First-principles data

We ran PET-OMat-S (machine-learned potential) on MnSe₄Y₂ (Fd-3m, #227) and found that its enthalpy of formation is -1.5 eV atom⁻¹.
When a neutral Se-on-S antisite (site 1 of 2) in Cd3SSeTe (Pm) (24-atom cell) is calculated with DD-RSH-CAM, the calculated widest DOS gap near the Fermi level E_F is 1.551 eV and the calculated E_LUMO − E_HOMO is 1.551 eV.
When As₅Ga₆N (P31m, #157) is calculated with DFT (r2SCAN), the Voigt–Reuss–Hill shear modulus is 52.68 GPa, the E_Hill is 130.6 GPa, the formation energy referenced to the P63mc phases of GaN and GaAs is 90.67 meV/atom, the ν_VRH is 0.240, the Vickers hardness H_V from an empirical formula is 7.955 GPa and the aggregate compressional wave velocity V_P is 5.305 km/s.
When GeO₄Ti (Pmc2₁, #26) is calculated with vdW-DF2, the calculated widest DOS gap near the Fermi level E_F is 2.746 eV and the calculated E_LUMO − E_HOMO is 2.746 eV.
We ran r²SCAN+D3(BJ) on the I_Cl defect in BaBi₄Cl₂O₆ (I4/mmm, #139) (1 out of 4) and found that its lattice parameter a is 3.951 Å, its c lattice constant is 32.63 Å, its average distance from the impurity site to the 21 nearest atoms is 3.814 Å and its volume change per atom is 4.551 %.
We ran hybrid DFT (HSE06) on the V_Ti[0] defect in Al₄CoTi (Amm2, #38) (36-atom simulation cell, with respect to the elemental phases) (remark: doubtful: it includes the strain energy of another functional's geometry) and found that its defect formation enthalpy ΔH_f is 1.7 eV.
When the (11-20) surface of AlIn₃N₃P (P3m1, #156) (slab thickness = 7.1 Å) is calculated with DFT-PBEsol, the surface formation energy is 0.7 J m-2.
We ran DFT-PBEsol on the (100) surface of Sc₄Se₃Si (I4/mmm, #139) (slab thickness = 8.1 Å) and found that its calculated E_gap is 0.0 eV.